Computed values

GaN in the P63mc structure containing 6.1×10²⁰ cadmium impurities per cubic centimeter on 1.39% of the gallium lattice positions, periodic dopants in the neutral charge state, lattice vectors of the r2SCAN-relaxed undoped host, spin-orbit effects omitted by r²SCAN (remark: not checked against measurements; its carriers are neither clearly free nor bound; the valence band edge is ill-defined) → calculated mean energy of the minority-spin impurity band in the gap (above the valence band edge) 0.06 eV, calculated bottom of the minority-spin impurity band in the gap (above the valence band edge) 0.00 eV, calculated top of the minority-spin impurity band in the gap (above the valence band edge) 0.14 eV, filling of the minority-spin impurity band in the gap 45 %, share on Cd of the minority-spin impurity band in the gap 8 %, share on Cd's neighbors of the minority-spin impurity band in the gap 31 %
GaN (P63mc) with Si on 1.39% of the N sites (6.1×10²⁰ cm⁻³), periodic array of neutral dopants, at the undoped r2SCAN lattice, no spin-orbit coupling by TASK on r²SCAN geometries (remark: not checked against measurements) → calculated mean energy of the minority-spin impurity band in the gap (above the valence band edge) 1.03 eV, calculated bottom of the minority-spin impurity band in the gap (above the valence band edge) 0.80 eV, calculated top of the minority-spin impurity band in the gap (above the valence band edge) 1.19 eV, filling of the minority-spin impurity band in the gap 67 %, share on Si of the minority-spin impurity band in the gap 22 %, share on Si's neighbors of the minority-spin impurity band in the gap 27 %
3C-SiC (F-43m) with N on 0.926% of the Si sites (4.5×10²⁰ cm⁻³), periodic array of neutral dopants, at the undoped r2SCAN lattice, site symmetry 3m, no spin-orbit coupling by LAK on r²SCAN geometries (remark: not checked against measurements) → calculated mean energy of the minority-spin impurity band in the gap (above the valence band edge) 0.43 eV, calculated bottom of the minority-spin impurity band in the gap (above the valence band edge) 0.39 eV, calculated top of the minority-spin impurity band in the gap (above the valence band edge) 0.49 eV, filling of the minority-spin impurity band in the gap 100 %, share on N of the minority-spin impurity band in the gap 23 %, share on N's neighbors of the minority-spin impurity band in the gap 23 %
indium-doped 3C-SiC (F-43m) with [In_Si] = 4.5×10²⁰ cm⁻³ (0.926% of that sublattice), periodic dopants in the neutral charge state, lattice vectors of the r2SCAN-relaxed undoped host, spin-orbit effects omitted by r²SCAN (remark: not checked against measurements; its carriers are neither clearly free nor bound; the valence band edge is ill-defined) → calculated mean energy of the minority-spin impurity band in the gap (above the valence band edge) 0.06 eV, calculated bottom of the minority-spin impurity band in the gap (above the valence band edge) 0.02 eV, calculated top of the minority-spin impurity band in the gap (above the valence band edge) 0.12 eV, filling of the minority-spin impurity band in the gap 71 %, share on In of the minority-spin impurity band in the gap 9 %, share on In's neighbors of the minority-spin impurity band in the gap 23 %